Q: What does LDA give for Sc2Pd3Al3 (P-4m2) (remark: doubtful: it includes the strain energy of another functional's geometry)?
A: The formation energy is -0.70 eV per atom.

Q: What does GGA-PBE give for a sheet of VNbSe4 (on the lattice of VNbS4)?
A: The E_vac − E_F is 5.39 eV.

Q: What does LDA give for LiCaF3 (Pm-3m)?
A: The formation energy is -3.65 eV per atom.

Q: What does r²SCAN give for GaBP2 (P-4m2) (remark: without LO-TO splitting)?
A: The highest Γ-point phonon frequency is 680 cm-1.

Q: What does r²SCAN give for rock-salt LiBr (Fm-3m) (at 3 GPa)?
A: The m.p. is 1259 K.
As measured, LiBr (cubic, Fm-3m) at ambient pressure has a melting point of 825 K.

Task: estimate the SevenNet-l3i5 (machine-learned potential) result for CuInO2 (P4mm).
Answer: formation energy -0.77 eV per atom

Task: estimate the GGA-PBE result for TiSi4C5 (R3m).
Answer: hole effective mass (harmonic mean over directions) 0.855 m₀

Q: What does GGA-PBEsol give for Fe2NiB (I-4) (+1.5% biaxial strain in the (001) plane, other dimensions held)?
A: The average nearest-neighbor distance is 2.115 Å, the shortest Ni–neighbor distance in the first coordination shell is 2.088 Å and the maximum distance from Ni to its first-shell neighbors is 2.678 Å.

Task: estimate the GGA-PBE result for LiFe2ZnAs2 (P4mm) (+2% uniaxial strain along [001]).
Answer: calculated electronic band gap 0.00 eV

Q: What does GGA-PBEsol give for stannite CuZn2GaS4 (+1.5% uniaxial strain along [001], other dimensions held)?
A: The strain energy is 1.363 meV atom⁻¹ and the axial stress under uniaxial loading (tensile positive) is 1.661 GPa.

Task: estimate the r²SCAN+D3(BJ) result for Al2B2As3P (P-6m2).
Answer: formation energy 0.37 eV per atom

Q: What does GGA-PBEsol give for CaHfAl5Sb5 (Cm) (+1% biaxial strain in the (010) plane)?
A: The maximum distance from Sb to its first-shell neighbors is 3.675 Å and the out-of-plane strain ε_⊥ for the (010) orientation is -0.906 %.